With r2SCAN+rVV10, we obtain for Hg3IBr5 (Cc) a bulk elastic modulus of 13 GPa.
With r2SCAN+D4, we obtain for BOF (Pmn21) (orbitals: B F O) a calculated difference between the minimum direct gap and the fundamental band gap of the freestanding monolayer of 0.00 eV, a single-layer E_vac − E_VBM (E_vac − EF for a metal) of 10.78 eV, a vacuum level offset ΔE_vac between the two sides of an isolated layer of 0.00 eV, a calculated band gap increase from bulk to freestanding monolayer of 0.09 eV and an areal magnetization of an isolated monolayer of 0 μB per nm².
Calculations on NaAu5In6 (No. 191) with r2SCAN meta-GGA yield a D_calc of 10.25 g/cm³, an energy above the convex hull of competing phases of 136 meV atom⁻¹, a cohesive energy of 2.91 eV/atom and a Fermi-level density of states of 0.32 per eV per atom.
Calculations on NaHgIn (P63/mmc) with r2SCAN meta-GGA yield an E_form of -0.25 eV/atom.
Calculations on Mn2RhPd (No. 225) with r2SCAN meta-GGA yield a volume of 14.5 Å^3/atom.
With r2SCAN meta-GGA, we obtain for Mn3Ru (No. 139) an E_form of -0.14 eV/atom.
With r2SCAN meta-GGA, we obtain for Li3MnGaO4 (P-42c) a volume of 10.6 Å^3/atom.
With DFT (PBE), we obtain for Au2SeO4 (I41/a) (no spin) a volume of 53.3 Å^3/atom.
Calculations on CsTcO(OH)F2 (No. 11) with r2SCAN meta-GGA yield a net magnetization of 0.00 Bohr magnetons per atom.
Calculations on Cu4TiSe4 (No. 160) with DFT (PBE) yield a D_calc of 5.53 g/cm³, an energy above the convex hull of competing phases of -34 meV atom⁻¹, a cohesive energy of 3.82 eV/atom and a Fermi-level density of states of 0.02 per eV per atom.
With r2SCAN+U, we obtain for AgMnF5 (No. 15) a volume of 14.2 Å^3/atom.
With r2SCAN+D4, we obtain for (C4H8O2)(C2I4) (No. 2) an E_form of -0.05 eV/atom.